Calculated properties

Formula & Symmetry & System & Theory & Remark & Result \\
\hline
diamond-cubic germanium & - & substitutional Co atom (Co_Ge), at the measured lattice, charge -1, spin 1, about C3v symmetry, nucleus: Ge with 1 Co at 2.39 Å and 3 Ge at 2.44 to 2.46 Å, 2.39 Å from the atom with the most spin & r2SCAN on HSE06 geometries & sensitive to the k-mesh & local spin population from Voronoi analysis -0.083 electrons \\
Sc at the bcc Mo Σ17 (530)[001] symmetric tilt grain boundary & - & areal solute density 1/0.87 nm⁻² & r2SCAN & not checked against measurements & free surface segregation energy E_seg (bulk Mo substitutional reference, as-cleaved solute site, exothermic negative) -0.96 eV \\
amorphous SiO2 on amorphous InGaZnO4 (model 2) & - & Ga atom (bonded to 4 O at 1.80 to 1.89 Å; 3.4 Å from the defect's centre; 3.4 Å into the amorphous InGaZnO4 from the interface) at an O vacancy with added F (charge +1; 4.0 Å into the amorphous InGaZnO4 from the interface) in a stack & HSE06 ΔSCF & atoms' shifts narrowly missed their lab check; one small model of the interface; includes a wider rearrangement of the stack; atoms move off their sites & Ga 2p CLS vs. the same atom with the defect absent 0.32 eV \\
HI on acac-precovered Ru(0001) (2.5 acac/nm²) & - & 1.59 nm² cell, acac: acetylacetonate & rev-vdW-DF2 & an adsorbed state may be short-lived; only a state on top of the layer, and a chemisorbed one may have been missed & I-H bond length of the adsorbed species 1.69 Å \\
near-interface O vacancy in HfO2/GaN(0001) & - & N-face (000-1) GaN/a-HfO2 interface 2, site 1.5 Å into the HfO2, bonded to 3 Hf & HISS & one site in one model; shallow levels aren't counted; a nearby site is lower; a lower state of another sort isn't counted; the defect moves or rebonds away from this site; a lower structure may be missing & thermodynamically stable charge state for E_F at the GaN valence band maximum 2 e; stable charge state for the Fermi level at the GaN conduction band minimum 0.00 e \\
AlClF2(ads) → AlClF(ads) + F(ads) on Al-terminated Ni2Al3(10-11) & - & - & RPBE//rev-vdW-DF2 & - & intrinsic activation energy of the surface step, from the adsorbed reactant 0.47 eV; apparent activation energy relative to the gas-phase reactant -1.54 eV \\
gaseous GeCl3(acac) & - & name: (acetylacetonato)trichlorogermane & binary-encounter-Bethe (BEB) theory on Hartree-Fock orbitals with an ωB97M-V threshold & this method missed its lab check & σ_max (total electron-impact ionization) 24.6 Å² \\
tetragonal strontium titanate & - & Ag on the Ti site (Ag_Ti), net magnetization 0 μB (q = +1), 1 μB (q = 0) & HISS & the same atoms are lower as another defect; one charge is never the lowest (negative U); depends on the cell's size; may include a distortion of the host itself; such values missed their lab check & lattice relaxation energy in charge state +1, starting from the relaxed structure of charge state 0 1.14 eV; Huang-Rhys parameter for charge state +1, from the relaxed geometry of charge state 0 23; accepting-mode phonon energy ħΩ for charge state +1, along the +1/0 configuration coordinate 43 meV; lattice relaxation energy in charge state 0, starting from the relaxed structure of charge state +1 1.28 eV; Huang-Rhys parameter for charge state 0, from the relaxed geometry of charge state +1 25; accepting-mode phonon energy ħΩ for charge state 0, along the +1/0 configuration coordinate 46 meV \\
diamond cubic Si & Fd-3m & Se on Si's site, neutral, 1e20 defects/cm³ & PBEsol (partly with r2SCAN force constants) + T-matrix and Boltzmann transport & the same calculation in r2SCAN missed its lab check; rough, as its electronic state depends on the k-points; the force constants are rough; sensitive to a small gap between the defect's levels & lattice thermal conductivity (T = 300 K, boundary mean free path Λ_b = 20 nm) 11.1 W/m-K; lattice thermal conductivity (T = 300 K, boundary mean free path Λ_b = 100 nm) 18.7 W/m-K; lattice thermal conductivity (T = 300 K, boundary mean free path Λ_b = 1000 nm) 28.1 W/m-K \\
rearranged form of α-cristobalite SiO2(101) with NH2, after adsorbing 4.9 HCl per nm² & - & removal of one surface atom as SiCl4(g), 1.63 nm² cell & HSE06//r2SCAN+rVV10 & not checked against measurements; an upper bound; the surface is metastable, as it has a lower form & energy required for removal at the least strongly held site found, any ligands being taken from the surface 5.88 eV \\
ferroelectric o-phase (Pca21) ZrO2 (111) layer between two grounded Re (0001) contacts & - & 6 cation planes thick, hcp Re strained to fit the film, abrupt single-domain model, polarization counted from cubic fluorite, planes counted from the interface that the polarization points away from & r2SCAN+rVV10 & not checked against measurements & out-of-plane polar cation–anion displacement in cation layer 1 0.15 Å; out-of-plane polar cation–anion displacement in cation layer 2 0.17 Å; out-of-plane polar cation–anion displacement in cation layer 3 0.16 Å; out-of-plane polar cation–anion displacement in cation layer 4 0.16 Å; out-of-plane polar cation–anion displacement in cation layer 5 0.16 Å; out-of-plane polar cation–anion displacement in cation layer 6 0.14 Å \\
a free-standing (100) film of 6 cation layers cut from polar orthorhombic (Pca21) ZrO2 & - & polar axis c, 1×2 cell, bare, doped with 1 Ta for Zr and 1 N for O per 51 Å² cell, dopants in the middle layers & one-shot HSE06 on r2SCAN+rVV10 orbitals and geometries & not checked against measurements; the doped film is only metastable; the k-mesh can miss a band edge & average ionization potential of the two surfaces 8.18 eV; EA (average of both surfaces) 3.16 eV; computed VBM–CBM gap (counting any surface states) 5.0 eV \\
rhombohedral BaTiO3 & R3m & interstitial Ni & HSE06 & a lower state may be missing; less sure for a partly filled d or f shell; the host's gap is unsure; this method missed its lab check & trap level E_t − E_v (3+/2+) 0.77 eV; trap depth E_c − E_t (3+/2+) 3.39 eV; trap level E_t − E_v (2+/+) 2.82 eV; trap depth E_c − E_t (2+/+) 1.34 eV; trap level E_t − E_v (+/0) 3.72 eV; donor ionization energy (+/0) 0.44 eV \\
rutile SnO2 & P42/mnm & vacancy of Sn, net spin 2 μB at charge -2 and 1 μB at charge -3 & r2SCAN & one charge is never the lowest (negative U); the carrier moves to other atoms on the way, and a lower barrier may exist; such barriers missed their lab check, and real ones can be far lower & classical hole capture barrier at charge -3 from the configuration coordinate diagram 0.60 eV; Marcus-theory energy barrier to hole capture, initial charge -3 0.20 eV \\
amorphous In-Ga-Zn-O (In:Ga:Zn = 4:1:1) & - & O atom (bonded to 3 In and 1 Zn; 3.33 Å from the defect) at an O vacancy (charge 0; the missing O was bonded to 2 In and 1 Ga; nearest metals Ga at 1.6 Å, In at 1.8 Å, In at 2.5 Å, In at 3.3 Å and In at 3.5 Å) & r2SCAN & such values missed their lab check; a learned potential made the glass; the sign means little, as η is near 1 & oxygen-17 quadrupolar coupling C_Q 2.36 MHz; η (EFG) 0.97 \\
the reaction CH3CH2I* → C2H5* + I* on Rh(111) precovered with 9.9 CO per nm² & - & 1.01 nm² cell & r2SCAN+rVV10//rev-vdW-DF2 & not checked against measurements; the slab's lower magnetic state isn't used & reaction energy at infinite separation of the adsorbed species -0.35 eV \\
non-crystalline Na2Si2O5 & - & reaction Si-O + HF → Si-F + H-O of one molecule with one Si-O bond, at the saddle point for breaking a typical 1.67 Å bond between the Si under attack (4 O neighbors) and the leaving O (2 Si neighbors, bond angle 128°) & r2SCAN+rVV10 & a learned potential made the glass; other bonds change too; the highest of 2 saddles & Si(attacked)–O(leaving) distance 2.21 Å; separation between the Si under attack and the incoming molecule's F 1.71 Å; distance between the attacking molecule's fluorine and the transferring hydrogen 1.89 Å; d(O_leaving–H_transferred) 0.97 Å \\
aminated monoclinic HfO2(001) with 3.8 bridging NH2 and 3.8 bridging OH per nm² & - & band of the symmetric Hf-N stretch of NH bonded to two Hf and Mo (mixed with the antisymmetric Hf-O stretch of O bonded to two Hf and Mo; one mode per cell) at the reacting site after the step N-H* + MoO2Cl2 → N-MoO2Cl* + HCl, slab model with a cell area of 1.1 nm² & r2SCAN+rVV10 & such values missed their lab check in r2SCAN+rVV10; the product may have lower forms; less sure, as it couples to atoms that were held & harmonic normal-mode frequency 498 cm^-1 \\
β-Si3N4(0001) covered with NH2 (6.0 nm⁻²) and NH (6.0 nm⁻²) & - & one impact of a neutral 50 eV Ar atom, incident along the normal, on a line that passes 1.55 Å from H 0.1 Å above the top and 0.40 Å from H 0.8 Å below the top, slab at 0 K, at the moment of the greatest force on the projectile & PBEsol on r2SCAN geometries & not checked against measurements; one trajectory, not a mean & potential energy referenced to the undisturbed surface and a distant projectile 14.26 eV \\
zinc blende gallium arsenide & - & complex of a Ga-on-As antisite defect and a vacancy on the As sublattice (Ga_As–V_As), charge +2, spin 1/2, about Cs symmetry, nucleus: Ga with 1 Ga at 2.35 Å and 2 As at 2.43 to 2.44 Å, 2.35 Å from the atom with the most spin & DD-PBE0 on HSE06 geometries & probably depends on the cell's size & local spin population from Voronoi analysis -0.002 electrons \\
B4 zinc oxide & - & complex of Mg on the Zn site and Sn on the Zn site (Mg_Zn–Sn_Zn), charge +1, spin 1/2, about Cs symmetry, nucleus: O with 1 Sn at 2.02 Å and 3 Zn at 2.04 to 2.05 Å, 2.02 Å from the atom with the most spin, mean of 2 alike & PBEsol on HSE06 geometries & probably depends on the cell's size & Fermi contact hyperfine coupling a_iso of ¹⁷O -84.9 MHz; ¹⁷O dipolar hyperfine coupling T (A∥ = a_iso + 2T) -6.79 MHz; ¹⁷O nuclear quadrupole coupling e²Qq/h -2.92 MHz; local spin population from Voronoi analysis 0.056 electrons \\
amorphous In-Ga-Zn-O (In:Ga:Zn = 2:1:3) & - & Zn atom (bonded to 4 O; 2.99 Å from the defect) at an O vacancy holding two H (charge +2; as one H on metal and a hydroxyl; the missing O was bonded to 3 In and 1 Zn; nearest metals In at 2.0 Å, Zn at 2.3 Å, In at 2.4 Å, In at 2.8 Å and Zn at 2.8 Å) & LAK on r2SCAN geometries & such values missed their lab check; a learned potential made the glass & ⁶⁷Zn quadrupolar coupling constant C_Q 28.2 MHz \\
the reaction cyclo[CH2CH2CH2CH2CH2CH2]* → cyclo[CH2CH2CH2CH2CH2CH]* + H* on Si-terminated C49-TiSi2(021) (axes a < c < b) & - & - & optB88-vdW//rev-vdW-DF2 & the same calculation in rev-vdW-DF2 missed its lab check & intrinsic activation energy of the surface step, from the adsorbed reactant 1.49 eV; apparent activation energy relative to the gas-phase reactant 0.98 eV \\
amorphous SiO2 with one OH group to six Si (modelled as Si36O75H6) & - & reaction Si-OH + H2S → Si-SH + H2O of one molecule with one Si-OH bond, at one 1.61 Å bond picked as typical, with the attacked Si bonded to 4 O, and the leaving O to 1 H and 1 Si at an angle of 120° to the bond, at the transition state & r2SCAN+rVV10 & the glass is a bond-switching model & Bader effective charge of the Si being attacked 3.16 e; AIM charge on the departing oxygen atom -1.33 e; q_Bader(S of the molecule) -0.42 e; transferred-H Bader charge 0.39 e \\
non-crystalline WO3 & - & reaction W-O + H2S → W-SH + H-O of one molecule with one W-O bond, one typical bond, r = 2.02 Å, θ(W–O–W) = 170°, nearest neighbors of attacked W: 5 O, of leaving O: 2 W & r2SCAN+rVV10 & not checked against measurements; a learned potential made the glass; other bonds change too; its cells are open ones, with large voids; the search is unsure in glasses with a metal & energy of the molecular precursor state relative to the gas-phase molecule plus the empty glass -0.75 eV \\
insertion reaction TiBr4 + GeH2 → Ti(GeH2Br)Br3 in the gas phase & - & - & r2SCAN-D4//ωB97X-D3(BJ) & the same calculation in ωB97M-V missed its lab check on activation energies & Δ‡H at 298 K (singlet PES, referenced to separated reactants) -34.6 kJ mol⁻¹ \\
shorted FeCAP made of (001)-oriented Pca21 Hf0.5Zr0.5O2 and (100)-oriented, oxygen-terminated RuO2 electrodes & - & 8 cation planes thick, ordered alloy, rutile RuO2 strained to fit the film, abrupt single-domain model, polarization counted from cubic fluorite, with 1 O removed for each outermost cation at its top interface, polarized toward the top interface & r2SCAN+rVV10 & not checked against measurements & mean out-of-plane polar cation–anion off-centring in the bulk material 0.29 Å \\
Cu2Al3 & P-3m1 & N at a vacancy of Cu near Cu on Al's site, replacing one 1a Al atom & r2SCAN & not checked against measurements; may depend on the cell's size & E_f − E_f(N_i–V_Al), with V_Al on the 1a site -1.24 eV \\
palladium & Fm-3m & sheared along [-1-12] on (111), cell otherwise free to relax & r2SCAN & a lower, probably false magnetic state was set aside & normal strain ε_n across the shear plane at γ = 1.4% 0.0 %; normal strain ε_n across the shear plane at γ = 3.5% 0.1 %; normal strain ε_n across the shear plane at γ = 7% 0.5 % \\
monoclinic zirconia & - & complex of C on the O site and Ti on the Zr site (C_O–Ti_Zr), charge +1, spin 1/2, on the O site with 3 Zr at a mean 2.09 Å, about C1 symmetry, nucleus: O with 2 Zr at 2.01 to 2.03 Å and 1 Ti at 2.28 Å, 2.61 Å from the atom with the most spin & r2SCAN on HSE06 geometries & this charge is never the stable one; in a test radical the isotropic part was over 25% off the all-electron value & Fermi contact hyperfine coupling a_iso of ¹⁷O -12.7 MHz; ¹⁷O dipolar hyperfine coupling T (A∥ = a_iso + 2T) -5.12 MHz \\
MgO & Fm-3m & Fe on Mg's site, charge +2, spin 2, about D4h symmetry, nucleus: Mg with 6 O at 2.05 to 2.16 Å, 3.01 Å from the atom with the most spin, mean of 8 alike & HSE06 & the isotropic part lacks core polarization & principal value of A(²⁵Mg) with the lowest magnitude 0.00 MHz; principal value of A(²⁵Mg) with the second-largest magnitude 0.02 MHz; ²⁵Mg principal hyperfine coupling constant of largest magnitude -0.53 MHz \\
bare θ-TaN(0001), ending in Ta & - & C atom (in C4H12NSi; bonded to 3 H and Si, and to Ta of the surface) of reacted SiMe2(NMe2)2 (split into C4H12NSi (on Ta) and C2H6N (on Ta)), 1.12 nm⁻² coverage & r2SCAN ΔSCF on r2SCAN+rVV10 geometries & its lab check passed, but had no case like this; the surface is metastable, as it has a lower form; other products may be lower & C 1s core-level binding energy relative to E_F (calibrated against one experimental peak) 283.77 eV \\